First-principles data

α-quartz SiO2 in P3221, Al on Si's site next to interstitial Li, charge +1, spin 1/2, about C1 symmetry, nucleus: O with 1 Si at 1.69 Å and 1 Al at 1.82 Å, with the most spin | HSE (remark: HSE06, which gave the structure, may spread the hole too far) | a_iso(¹⁷O): -47.3 MHz | A_dip(¹⁷O) (A∥ = A_iso + 2A_dip): -119 MHz | ¹⁷O nuclear quadrupole coupling e²Qq/h: -12.7 MHz | quadrupole asymmetry parameter: 0.62 | local spin population from Voronoi analysis: 0.771 electrons | spin-up minus spin-down s occupation in the atom's PAW sphere: 0.011 electrons
monoclinic hafnium dioxide in P21/c, complex formed by Nb replacing Hf and Al replacing Hf (Nb_Hf–Al_Hf), charge +1, spin 1/2, about C1 symmetry, nucleus: O with 3 Hf at 2.03 to 2.16 Å, 2.94 Å from the atom with the most spin | r²SCAN on HSE06 geometries (remark: a lower, rearranged state exists) | ¹⁷O nuclear quadrupole coupling e²Qq/h: -0.97 MHz | local spin population from Voronoi analysis: 0.029 electrons
hydrogen-passivated Si(100)-2×1 surface with one hydrogen atom on each dimer atom, etch step (*Si)2SiBr2 → the surface without it + SiBr2(g) (SiBr2 leaving; once the site has reacted with 1 HBr), simulation cell of 1.18 nm² | HSE06-D3(BJ)//r²SCAN+rVV10 with a ωB97M-V cluster correction (remark: r2SCAN+rVV10 missed its lab check on desorption) | net energy change of the reaction ending in isolated products: 3.57 eV
hydroxylated anatase TiO2(001) surface with a terminal OH density of 4.7 nm⁻², reaction O-H* + ZrCl4 → O-ZrCl3* + HCl (first ligand exchange), A = 1.28 nm² per surface cell | HSE06-D3(BJ)//r²SCAN+rVV10 (remark: not checked against measurements) | adsorption energy of the reactant before it reacts (negative values mean binding): -1.55 eV | reaction energy ΔE, separated reactants → separated products: -0.83 eV | E_rxn at the most stable site found (separated products vs. separated reactants): -0.97 eV
Ga vacancy near the HfO2/GaAs(110) interface, 7.1 Å into GaAs from interface 2, lower (110) face of GaAs against HfO2, site bonded to 4 As | HSE (remark: one site in one model; the defect moves or rebonds away from this site) | total spin magnetisation in charge state +3: 0.00 μ_B | minimum As–As distance across the vacancy (q = +3): 2.47 angstrom
reaction Mo(CH2CHCH2)Cp(CO)2* + O* → MoCp(CO)2* + CH2CH(CH2)O* on Mo(321) | RPBE//rev-vdW-DF2 (remark: an adsorbate's ring lies on the surface, and has nearly left its metal; the path may rise further; the barrier may be far too high, as the path may not begin at the reactant's lowest pose; only an estimate, as no saddle converged) | barrier height from the separately adsorbed reactants: 1.54 eV
clean GaAs(001)-β2(2×4), reaction AsH2C(CH3)3(g) → AsHC(CH3)3* + H* (dissociative adsorption) at the two atoms of one dimer (bare As and bare As), the dimer is a top one, 2.55 nm² cell | rev-vdW-DF2//r²SCAN+rVV10 (remark: r2SCAN+rVV10 missed its lab check on barriers; a higher saddle may lie on the way; the adsorbed state is at another site) | Ea (relative to the adsorbed state): 2.37 eV
shorted capacitor of polar (Pca21) ZrO2 (001) on Ti-ended TiN(111) and under Mo(110), 8 cation planes thick, rock-salt TiN and bcc Mo strained to fit the film, abrupt single-domain model, polarization counted from cubic fluorite, polarized toward the top interface | r²SCAN+rVV10 (remark: not checked against measurements) | out-of-plane polarization change ΔPz from cubic fluorite to the film-center structure at zero field: 59.5 μC/cm2 | dielectric displacement at the film centre: 61.2 μC/cm2 | εzz at the film center (relative to bulk at the same in-plane lattice): -0.2 % | average out-of-plane polar cation–anion displacement in the bulk: 0.29 angstrom
polar o-HfO2 co-doped on the cation sublattice with Sr (6.25%) and Nb (12.5%), 0 GPa, one Hf26Nb4Sr2O64 quasirandom supercell, lowest of the unconstrained ferroelectric switching paths found, 32 formula units | r²SCAN (remark: not checked against measurements) | barrier height for polarization switching: 26.2 meV per formula unit
amorphous oxide with a metal composition of In:Ga:Zn = 2:1:2, O atom (bonded to 2 Ga and 1 Zn; 2.91 Å from the defect) at an O vacancy with one H 3.5 Å away (charge -1; as H on metal; the missing O was bonded to 1 In, 1 Ga and 1 Zn; the metals nearest to the vacant site are Zn at 1.7 Å, In at 1.9 Å, In at 2.4 Å, Zn at 3.3 Å and In at 3.4 Å) | LAK on r²SCAN geometries (remark: such values missed their lab check; a learned potential made the glass; it may ionize in a larger cell; metals trap two of the electrons, and in HSE06 such forms are almost never as stable as charge +1) | nuclear quadrupole coupling constant C_Q of ¹⁷O: 4.26 MHz
clean Co(0001) single-crystal surface, ordered monolayer of the carboxylic acid C8H8O2 (R-COOH → RCOO* + ½ H2, R = benzyl), Γ = 3.81 molecules nm⁻², 2/cell | BEEF-vdW on rev-vdW-DF2 geometries (remark: not checked against measurements; uncertain by about 0.2 μB) | adsorption-induced change in the spin magnetic moment of the ferromagnetic slab: -0.1 μB per molecule
decomposition of adsorbed SiBrI2 to adsorbed SiBrI and adsorbed I on silicon-terminated HfSi(210) (indexed with b < c < a) | r²SCAN+rVV10//rev-vdW-DF2 (remark: not checked against measurements) | ΔE of reaction with adsorbates at infinite separation: -0.35 eV